Computed values

compound  symmetry  functional  result  experiment
maricite sodium iron phosphate  -  r2SCAN+U  energy above the ground-state hull 7 meV atom⁻¹; ρ_calc 3.60 g/cm3  density = 3.66 g/cm³ (maricite)
La4PdPt  P4/mcc  r2SCAN meta-GGA  bulk modulus B_0 51 GPa  -
C28H28N2O4  P-1, No. 2  r2SCAN+rVV10 shifted to the HSE06 gap  589 nm refractive index along an indicatrix axis inclined at 38° to b 1.54; refractive index at 589 nm in a direction 18° from the a axis 1.99; refractive index at 30° from [001] at a wavelength of 589 nm 2.28  -
Al1 Ti7  Fm-3m, No. 225  r2SCAN meta-GGA  colour parameter L* 78; CIELAB red-green coordinate a* 1; CIELAB yellow-blue coordinate b* 2; colour coordinate C* (CIELAB) 2  -